First-principles data

When a neutral Li interstitial in YSc3InN5 (Cm) (30-atom cell, from the pure elements) is calculated with DFT-PBEsol, the E_form is 2.01 eV.
We ran SCAN on the (10-10) AlN surface (8.1 Å film) (remark: doubtful: it includes the strain energy of another functional's geometry) and found that its surface energy γ is 2.39 J m-2.
When S substituting for Se in a sheet of Sb2SeTe2 (1 in 7) is calculated with DFT-HSE06 (remark: doubtful), the E_vac − E_VBM is 5.42 eV.
When the (11-20) surface of Ti4C3N (R-3m) (6.0 Å film) is calculated with DFT-r2SCAN, the density of electronic states g(E) within roughly 0.2 eV on either side of the Fermi level is 0.443 states/eV per atom.
When In4SSe3 (Pm) is calculated with r²SCAN+D3(BJ), the theoretical band-gap energy is 0.92 eV.
When the (100) surface of BaPtSi3 (I4mm) (4.4 Å film) is calculated with AM05, the density of electronic states g(E) within roughly 0.2 eV on either side of the Fermi level is 0.520 states/eV per atom.
We ran DFT (LDA) on Sb substituting for S (site 6 of 8) in W2MoVS8 (P3m1) (12.5% Sb) and found that its density of electronic states g(E) within roughly 0.4 eV on either side of the Fermi level is 0.326 states/eV per atom, its spin polarization ratio near the Fermi energy is -1.56 %, its total spin magnetic moment of the cell is 0.129 Bohr magnetons and its maximum atom-resolved spin moment is 0.104 Bohr magnetons.
We ran HSEsol on the (11-20) CsF2Na surface (R-3m) (9.5 Å film) and found that its theoretical band-gap energy is 6.00 eV.
We ran DFT-r2SCAN on Pb substituting for Bi in Rh2Bi (Fm-3m) (1 in 8) and found that its cell length a is 6.165 Å, its mean distance between the dopant and its 8 nearest neighbours is 2.683 Å and its change in average atomic volume is -0.028 %.
We ran DFT-r2SCAN on Ge6Hf5Ni3Pt3Zr (Pmm2) and found that its CBM effective mass is 0.61 mₑ.
When rhombohedral Bi (R-3m) is calculated with DFT-PBE, the theoretical band-gap energy is 0.00 eV. When it is measured, the smallest direct gap is 0.01 eV (semimetal, gap at L point, approximate).
When the (100) surface of Hf2CSi (Imm2) (6.2 Å film) is calculated with DFT-PBEsol, the density of electronic states g(E) within roughly 0.2 eV on either side of the Fermi level is 0.669 states/eV per atom.
When GeMgO6SnZn (R3) is calculated with RPBE, the CBM effective mass is 0.24 mₑ.
When the (0001) surface of Fe2O3 (R-3c) (8.8 Å film) is calculated with DFT-r2SCAN, the work function is 3.34 eV. Experimentally, Fe2O3 (α, R-3c) has a work function of 5.4 eV (single crystal, (0001) face, polished and annealed).
We ran DFT-r2SCAN on Hg replacing Ag (Hg_Ag) (9-fold site) in Ag4In6Rb (P-6m2) (8.33% Hg) and found that its cell length a is 8.194 Å, its lattice parameter c is 4.649 Å, its mean distance between the dopant and its 9 nearest neighbours is 3.028 Å and its change in average atomic volume is 1.165 %.
We ran vdW-DF-cx on a sheet of MoSeTe (P-3m1) (1 layer) and found that its cleaving energy is 0.42 J m-2.
When the (110) surface of Ti2CuAl (Pmmm) (4.6 Å film) is calculated with EAM (force field), the surface energy γ is 1.23 J m-2.
We ran DFT (LDA) on Zr2Pt2SiGe3 (Pmm2) and found that its V/N is 16.5 Å³ per atom.
When Sb replacing Si (Sb_Si) in rutile-type O2Si (1 in 8) is calculated with r²SCAN+D3(BJ)-ATM (remark: doubtful), the total spin magnetic moment of the cell is 0.500 Bohr magnetons and the maximum atom-resolved spin moment is 0.089 Bohr magnetons.
We ran optB86b-vdW on the (110) GeSiTi surface (Fdd2) (10.6 Å film) and found that its density of electronic states g(E) within roughly 0.2 eV on either side of the Fermi level is 0.506 states/eV per atom.
We ran rev-vdW-DF2 on Bi2GeTe4 (R-3m) and found that its cell length a is 4.360 Å and its lattice parameter c is 41.46 Å. In the lab, Bi2GeTe4 (R-3m) shows a = 4.324, c = 41.38 Å (hexagonal).
We ran DFT-r2SCAN on GeSi3 (Pmma) and found that its cell length a is 3.882 Å, its lattice parameter b is 3.886 Å and its lattice parameter c is 10.97 Å.
When the (001) surface of bcc Fe (Im-3m) (7.0 Å film) is calculated with DFT-PBEsol, the density of electronic states g(E) within roughly 0.2 eV on either side of the Fermi level is 1.251 states/eV per atom, the spin polarization ratio near the Fermi energy is -21.76 % and the maximum atom-resolved spin moment is 2.873 Bohr magnetons.
We ran DFT-r2SCAN on Bi replacing S (Bi_S) in shandite-type Rh3S2Sn2 (1 in 8) and found that its cell length a is 5.690 Å, its lattice parameter c is 13.61 Å, its mean distance between the dopant and its 3 nearest neighbours is 2.656 Å and its change in average atomic volume is 2.068 %.
We ran DFT-PBE on the (111) surface of diamond cubic Si (Fd-3m) (9.5 Å film, hydrogen-capped) and found that its surface formation energy with respect to the bulk and H2 molecules is 0.109 J m-2.
When AlAuSe2 (Pmn2_1) is calculated with PBE+D3(BJ), the ΔEf is -0.35 eV/atom.
We ran DFT-PBEsol on the (10-10) surface of MgSiN2 (R-3m) (4.1 Å film) and found that its ⟨dNN⟩ is 1.823 Å, its film thickness (nucleus to nucleus) is 4.167 Å and its minimum nearest-neighbour distance is 1.664 Å.
We ran DFT-PBEsol on the (100) PtRu3 surface (Imm2) (6.8 Å film) and found that its ⟨dNN⟩ is 2.572 Å, its film thickness (nucleus to nucleus) is 5.522 Å and its minimum nearest-neighbour distance is 2.520 Å.
When the (100) orthorhombic Ni3Ta surface (8.5 Å film) is calculated with EAM (force field), the surface energy γ is 2.09 J m-2.
We ran DFT-PBE on a (001) film of Rh (about 12 Å thick, with Pd for the outermost Rh) and found that its theoretical band-gap energy is 0.00 eV.
We ran optB88-vdW on a neutral Se vacancy (site 4 of 4) in InGa3Se4 (P3m1) (32-atom cell, from the pure elements) (remark: doubtful: it includes the strain energy of another functional's geometry) and found that its E_form is 1.65 eV.
We ran DFT-PBE on m-HfO2 (remark: doubtful: it includes the strain energy of another functional's geometry) and found that its ΔEf is -3.56 eV/atom. As measured, HfO2 (P21/c) has a formation enthalpy of -1144.7 kJ/mol (monoclinic, 298 K).